Within ωB97M-V/SMD//B3LYP-D4, the aqueous cleavage of the Si-N bond of SiF3-NHSiH3 (a cluster model of silicon nitride) by water (helped by NH4⁺) (1 M etchant, 3 more waters treated explicitly, associative channel) (remark: this method missed its lab check; no saddle was found, so a constrained structure stands in for it) is found to have a fourth transition-state free energy with respect to infinitely separated reactants (silicon–nitrogen bond cleavage, 25 °C) of 4.5 kJ mol⁻¹. Within LC-ωPBE-D3(BJ)/SMD//B3LYP-D4, the Ta–O bond-breaking reaction with two HF in aqueous etching of Ta$_{2}$O$_{5}$, modeled by the TaO(OH)$_{2}$-OTaO(OH)$_{2}$ cluster (3 more waters included explicitly, 1 mol dm⁻³ etchant with its components already associated, metal first takes up the new ligand) (remark: this method missed its lab check; includes the metal's uptake of water; the metal may hold too few waters; forms with a further bridge, which can be much lower, were left out) is found to have a Gibbs free energy of the fourth transition state (2 H transfers) relative to the separated reactants at 25 °C of -101.2 kJ mol⁻¹, a Gibbs energy of the fourth intermediate relative to the separated reactants (with the bond whole and a new group other than water on the metal, 25 °C) of -152.2 kJ/mol, a Gibbs energy at 25 °C of transition state 5 (2 hydrogen transfers) with respect to the infinitely separated reactants of -103.7 kJ mol⁻¹, a Gibbs energy of the fifth intermediate relative to the separated reactants (with the bond whole and a new group other than water on the metal, 25 °C) of -108.6 kJ/mol and a G$_{rel}$ of the product complex (25 °C, reference: infinitely separated reactants) of -144.3 kJ mol⁻¹. Within PBE0-D3(BJ)/SMD//B3LYP-D4, the aqueous cleavage of the Si-O bond of SiF3-OSi(CH3)3 (a cluster model of a silylated oxide or low-k film) by acid hydrolysis with H3O⁺ (1 M etchant, 3 more waters treated explicitly, associative channel) (remark: this method missed its lab check; the vibrations don't confirm a saddle) is found to have a fourth transition-state free energy with respect to infinitely separated reactants (silicon–oxygen bond cleavage, 25 °C) of 75.1 kJ mol⁻¹. the aqueous cleavage of the Si-Si bond of Si(OH)F2-SiH3 (a cluster model of silicon) by HF2⁻ (3 further explicit waters, etchant at 1 mol/L, associative path) was studied in ωB97M-V/SMD//B3LYP-D4 (remark: this method missed its lab check; in ωB97M-V/SMD it lies below a neighboring minimum, so is no barrier from that side), where its Gibbs free energy of the fourth transition state (H transfer) relative to the separated reactants at 25 °C equals 28.0 kJ mol⁻¹ and its Gibbs energy at 25 °C of transition state 5 (2 hydrogen transfers) with respect to the infinitely separated reactants equals 24.6 kJ mol⁻¹. Within PBE0-D3(BJ)/SMD//B3LYP-D4, Si nitride Si-N scission by NH$_{3}$ (SiF$_{3}$-NHSiH$_{3}$ cluster, aqueous phase) (1 M etchant, 3 more waters treated explicitly, associative channel) (remark: this method missed its lab check) is found to have a fourth transition-state free energy with respect to infinitely separated reactants (silicon–nitrogen bond cleavage, 25 °C) of -2.3 kJ mol⁻¹ and a G$_{rel}$ of the product complex (25 °C, reference: infinitely separated reactants) of -24.6 kJ mol⁻¹. the scission of the Si-N bond of SiF$_{3}$-N(SiH$_{3}$)$_{2}$ (a Si3N4 model cluster) by NH$_{2}$O⁻ in aqueous solution (1 M etchant, 3 more waters treated explicitly, associative channel) was studied in LC-ωPBE-D3(BJ)/SMD//B3LYP-D4 (remark: this method missed its lab check), where its ΔG (separated reactants → TS4, Si–O bond forms, T = 25 °C) equals -42.9 kJ mol⁻¹, its ΔG(INT4) vs. separated reactants (adduct, 25 °C) equals -66.4 kJ mol⁻¹, its Gibbs free energy of TS5 (H transfer) relative to the separated reactants at 25 °C equals -56.0 kJ mol⁻¹, its G$_{rel}$ of the 5th intermediate (adduct, T = 25 °C, referenced to separated reactants) equals -68.6 kJ mol⁻¹ and its G$_{rel}$ of the product complex (25 °C, reference: infinitely separated reactants) equals -91.6 kJ mol⁻¹. the aqueous-phase hydrolysis of the Si-N linkage by H$_{3}$O⁺ in the Si(NH$_{2}$)$_{3}$-NHSi(CH$_{3}$)$_{3}$ cluster representing SiCN (1 M etchant, 3 more waters treated explicitly, associative channel) was studied in ωB97M-V/SMD//B3LYP-D4 (remark: this method missed its lab check; in ωB97M-V/SMD it lies below a neighboring minimum, so is no barrier from that side), where its Gibbs free energy of the fourth transition state (H transfer) relative to the separated reactants at 25 °C equals -38.2 kJ mol⁻¹. Within PBE0-D3(BJ)/SMD//B3LYP-D4, the H$_{3}$PO$_{4}$-aided Si-O hydrolysis step in aqueous etching of Ga silicate (cluster model Si(OH)$_{3}$-OGa(OH)$_{2}$(H$_{2}$O)) (1 M etchant, 3 more waters treated explicitly, associative channel) (remark: this method missed its lab check; includes the metal's uptake of water; the metal may hold too few waters; forms with a further bridge, which can be much lower, were left out) is found to have a fourth transition-state free energy with respect to infinitely separated reactants (silicon–oxygen bond cleavage, 25 °C) of 48.6 kJ mol⁻¹ and a G$_{rel}$ of the product complex (25 °C, reference: infinitely separated reactants) of -15.3 kJ mol⁻¹. neutral Si–O bond hydrolysis in Si(OSiH$_{3}$)$_{2}$F–OSiH$_{3}$ (SiO$_{2}$ cluster model) in water (neat H₂O, associative path, 3 added explicit H₂O) was studied in ωB97M-V/C-PCM//B3LYP-D4 (remark: this method missed its lab check), where its fourth transition-state free energy with respect to infinitely separated reactants (silicon–oxygen bond cleavage, 25 °C) equals 55.4 kJ mol⁻¹ and its G$_{rel}$ of the product complex (25 °C, reference: infinitely separated reactants) equals 34.6 kJ mol⁻¹. the aqueous cleavage of the Si-N bond of Si(NH2)2(OH)-NHSiH3 (a cluster model of silicon nitride) by acetic acid (1 M etchant, 3 more waters treated explicitly, associative channel) was studied in r²SCAN-D4/SMD//B3LYP-D4 (remark: this method missed its lab check), where its ΔG (separated reactants → TS4, Si–O bond forms, T = 25 °C) equals -1.1 kJ mol⁻¹, its ΔG(INT4) vs. separated reactants (adduct, 25 °C) equals -29.6 kJ mol⁻¹, its Gibbs free energy of TS5 (H transfer) relative to the separated reactants at 25 °C equals 0.6 kJ mol⁻¹, its G$_{rel}$ of the 5th intermediate (adduct, T = 25 °C, referenced to separated reactants) equals 0.6 kJ mol⁻¹, its Gibbs energy of the sixth transition state relative to the separated reactants (H transfer, 25 °C) equals 4.6 kJ/mol and its Gibbs energy at 25 °C of the sixth reaction intermediate (adduct) minus that of the separated reactants equals 2.5 kJ mol⁻¹. the breaking of the Si-O bond in a cluster model of SiO$_{2}$, SiF$_{3}$-OSi(OH)$_{3}$, on reaction with H$_{2}$F$_{3}$⁻ in the aqueous phase (1 M etchant, 3 more waters treated explicitly, associative channel) was studied in LC-ωPBE-D3(BJ)/SMD//B3LYP-D4 (remark: this method missed its lab check), where its G$_{TS4}$ − ΣG(isolated reactants) at 25 °C (cleavage of the Si–O bond and transfer of H) equals -14.1 kJ mol⁻¹ and its G$_{rel}$ of the product complex (25 °C, reference: infinitely separated reactants) equals -52.9 kJ mol⁻¹. aqueous-phase silicon–nitrogen bond hydrolysis assisted by H$_{3}$PO$_{4}$ in silicon nitride modeled as the Si(NH$_{2}$)$_{2}$(OH)-NHSiH$_{3}$ cluster (1 M etchant, 3 more waters treated explicitly, associative channel) was studied in r²SCAN-D4/SMD//B3LYP-D4 (remark: this method missed its lab check), where its Gibbs free energy of the fourth transition state (H transfer) relative to the separated reactants at 25 °C equals -45.0 kJ mol⁻¹, its ΔG(INT4) vs. separated reactants (adduct, 25 °C) equals -57.3 kJ mol⁻¹, its ΔG of TS5 (Si–O cleavage) vs. separated reactants at 25 °C equals -23.3 kJ mol⁻¹, its G$_{rel}$ of the 5th intermediate (adduct, T = 25 °C, referenced to separated reactants) equals -60.5 kJ mol⁻¹, its Gibbs energy at 25 °C of the sixth reaction intermediate (adduct) minus that of the separated reactants equals -29.2 kJ mol⁻¹ and its ΔG(INT7) vs. separated reactants (adduct, 25 °C) equals -43.2 kJ mol⁻¹. Within ωB97M-V/C-PCM//B3LYP-D4, Ge–Si bond oxidation in Ge(OH)$_{2}$F-SiH$_{3}$ (SiGe model cluster) by aqueous HO$_{2}$⁻ (3 more waters included explicitly, 1 mol dm⁻³ etchant, oxidation proceeds stepwise) (remark: this method missed its lab check) is found to have a Gibbs energy of the fourth transition state relative to the separated reactants (Si-O forms and 2 H transfers, 25 °C) of -39.2 kJ/mol, a Gibbs energy of the fourth intermediate relative to the separated reactants (with the bond broken and nothing in its place, 25 °C) of -72.1 kJ/mol, a Gibbs energy of the fifth transition state relative to the separated reactants (Si-O breaks and H transfer, 25 °C) of -71.3 kJ/mol, a Gibbs energy of the fifth intermediate relative to the separated reactants (with the bond broken and nothing in its place, 25 °C) of -113.7 kJ/mol, a Gibbs energy of the sixth transition state relative to the separated reactants (Ge-O forms, O-O breaks and H transfer, 25 °C) of -27.2 kJ/mol and a G$_{rel}$ of the product complex (25 °C, reference: infinitely separated reactants) of -503.7 kJ mol⁻¹. Within ωB97M-V/SMD//B3LYP-D4, Si nitride Si-N scission by H$_{3}$PO$_{4}$ (Si(NH$_{2}$)$_{2}$F-N(SiH$_{3}$)$_{2}$ cluster, aqueous phase) (1 M etchant, 3 more waters treated explicitly, associative channel) (remark: this method missed its lab check; in ωB97M-V/SMD it lies below a neighboring minimum, so is no barrier from that side) is found to have a Gibbs free energy of the fourth transition state (H transfer) relative to the separated reactants at 25 °C of -68.3 kJ mol⁻¹. Within LC-ωPBE-D3(BJ)/SMD//B3LYP-D4, the Si-N bond-breaking reaction in wet etching of silicon nitride by aqueous HF plus H$_{3}$O⁺ (cluster model Si(NHSiH$_{3}$)$_{2}$F-NHSiH$_{3}$) (reactants plus 3 explicit H2O, preformed etchant complex conc. 1 M, associative mechanism) (remark: this method missed its lab check; in ωB97M-V/SMD it lies below a neighboring minimum, so is no barrier from that side) is found to have a Gibbs free energy of the fourth transition state (H transfer) relative to the separated reactants at 25 °C of -43.5 kJ mol⁻¹. Si–N bond cleavage in SiH$_{2}$(NH$_{2}$)-NHSiH$_{3}$ (a cluster model of H-rich nitride or polysilazane) by HF$_{2}$⁻ in aqueous solution (1 M etchant, 3 more waters treated explicitly, associative channel) was studied in PBE0-D3(BJ)/SMD//B3LYP-D4 (remark: this method missed its lab check; no saddle was found, so a constrained structure stands in for it), where its fourth transition-state free energy with respect to infinitely separated reactants (silicon–nitrogen bond cleavage, 25 °C) equals 4.5 kJ mol⁻¹.